DFT results

At the r²SCAN level, vacancy-assisted yttrium migration in trigonal Al3Ni2 (space group #164) (substituting for Al, as a complex with a vacant Al site) (remark: not checked against measurements; the host rearranges differently round the pair and the lone vacancy) shows a solute-vacancy binding energy (positive if they attract) of 2.22 eV.
At the r²SCAN level, vacancy-assisted vanadium migration in tetragonal Al3Ru2 (space group #139) (substituting for Ru, as a complex with a vacant Ru site) (remark: not checked against measurements) shows a solute-vacancy binding energy (positive if they attract) of 0.14 eV.
At the RPBE on r2SCAN geometries level, vacancy-assisted silver migration in cubic AlRh (space group #221) (substituting for Al, as a complex with a vacant Al site) (remark: not checked against measurements) shows a solute-vacancy binding energy (positive if they attract) of -0.14 eV.
According to PBEsol on r2SCAN geometries, vacancy-assisted vanadium migration in cubic AlSc (space group #221) (substituting for Al, as a complex with a vacant Al site) (remark: not checked against measurements) has a solute-vacancy binding energy (positive if they attract) of -0.09 eV.
At the PBEsol on r2SCAN geometries level, Pd migration by the vacancy mechanism in IrAl (space group Pm-3m) (on Ir's site, paired with a vacancy of Ir) (remark: not checked against measurements) shows a solute-vacancy binding energy (positive if they attract) of -0.06 eV.
At the PBEsol on r2SCAN geometries level, Ti migration by the vacancy mechanism in NbAl3 (space group I4/mmm) (on Al's site, paired with a vacancy of Al) (remark: not checked against measurements) shows a solute-vacancy binding energy (positive if they attract) of 0.20 eV.
According to r²SCAN, Hf migration by the vacancy mechanism in VN (space group P-6m2) (on V's site, paired with a vacancy of V) (remark: not checked against measurements; a structure wasn't relaxed in its final electronic state) has a solute-vacancy binding energy (positive if they attract) of 0.88 eV.
At the optB86b-vdW on r2SCAN geometries level, vacancy-assisted iron migration in tetragonal Ti2N (space group #136) (substituting for Ti, as a complex with a vacant Ti site) (remark: not checked against measurements) shows a solute-vacancy binding energy (positive if they attract) of 0.46 eV.
At the RPBE on r2SCAN geometries level, vacancy-assisted iron migration in trigonal Ta2N (space group #162) (substituting for Ta, as a complex with a vacant Ta site) (remark: not checked against measurements) shows a solute-vacancy binding energy (positive if they attract) of 0.28 eV.
According to r²SCAN, vacancy-assisted magnesium migration in cubic Ni3Si (space group #221) (substituting for Ni, as a complex with a vacant Ni site) (remark: not checked against measurements) has a solute-vacancy binding energy (positive if they attract) of 0.26 eV.
According to optB86b-vdW on r2SCAN geometries, vacancy-assisted palladium migration in orthorhombic IrSi (space group #62) (substitutional on the Ir site, paired with an Ir vacancy, b < a < c setting) (remark: not checked against measurements) has a solute-vacancy binding energy (positive if they attract) of 0.02 eV.
At the PBEsol on r2SCAN geometries level, vacancy-assisted rhenium migration in tetragonal Ti2CN (space group #141) (ordered compound, not a random alloy, X_Ti–V_Ti pair (X = migrating atom)) (remark: not checked against measurements) shows a solute-vacancy binding energy (positive if they attract) of 0.52 eV.
According to r²SCAN, Ge migration by the vacancy mechanism in WC (space group P-6m2) (on W's site, paired with a vacancy of W) (remark: not checked against measurements) has a solute-vacancy binding energy (positive if they attract) of 0.88 eV.
At the optB86b-vdW on r2SCAN geometries level, Rh migration by the vacancy mechanism in Ti2AlN (space group P63/mmc) (on Al's site, paired with a vacancy of Al) (remark: not checked against measurements) shows a solute-vacancy binding energy (positive if they attract) of -0.04 eV.
According to RPBE on r2SCAN geometries, vacancy-assisted iridium migration in cubic TiN (space group #225) (substituting for N, as a complex with a vacant N site) (remark: not checked against measurements) has a solute-vacancy binding energy (positive if they attract) of 0.06 eV.
At the RPBE on r2SCAN geometries level, vacancy-assisted hafnium migration in trigonal Ta2C (space group #164) (substituting for Ta, as a complex with a vacant Ta site) (remark: not checked against measurements) shows a solute-vacancy binding energy (positive if they attract) of 0.20 eV.
According to r²SCAN, vacancy-assisted indium migration in tetragonal IrO2 (space group #136) (substituting for Ir, as a complex with a vacant Ir site) (remark: not checked against measurements) has a solute-vacancy binding energy (positive if they attract) of 0.03 eV.
At the PBEsol on r2SCAN geometries level, Ni migration by the vacancy mechanism in ZrC (space group Fm-3m) (on Zr's site, paired with a vacancy of Zr) (remark: not checked against measurements) shows a solute-vacancy binding energy (positive if they attract) of 2.85 eV.
According to RPBE on r2SCAN geometries, vacancy-assisted potassium migration in hexagonal MoP (space group #187) (substituting for Mo, as a complex with a vacant Mo site) (remark: not checked against measurements; a structure wasn't relaxed in its final electronic state) has a solute-vacancy binding energy (positive if they attract) of 0.44 eV.
According to r²SCAN, vacancy-assisted gold migration in orthorhombic TiSi (space group #62) (on the Si site, paired with a V_Si, axes b < c < a) (remark: not checked against measurements) has a solute-vacancy binding energy (positive if they attract) of 0.10 eV.
According to optB86b-vdW on r2SCAN geometries, vacancy-assisted gold migration in cubic TiRu (space group #221) (substituting for Ru, as a complex with a vacant Ru site) (remark: not checked against measurements) has a solute-vacancy binding energy (positive if they attract) of 0.20 eV.
At the PBEsol on r2SCAN geometries level, vacancy-assisted tantalum migration in cubic Mo3Si (space group #223) (substituting for Mo, as a complex with a vacant Mo site) (remark: not checked against measurements) shows a solute-vacancy binding energy (positive if they attract) of 0.15 eV.
At the r²SCAN level, vacancy-assisted potassium migration in orthorhombic Mo2C (space group #60) (Mo-site substitution plus Mo vacancy, a < c < b cell convention) (remark: not checked against measurements) shows a solute-vacancy binding energy (positive if they attract) of 2.53 eV.
According to PBEsol on r2SCAN geometries, Ga migration by the vacancy mechanism in ZrB2 (space group P6/mmm) (on Zr's site, paired with a vacancy of Zr) (remark: not checked against measurements; may not be converged with the cell's size) has a solute-vacancy binding energy (positive if they attract) of 0.27 eV.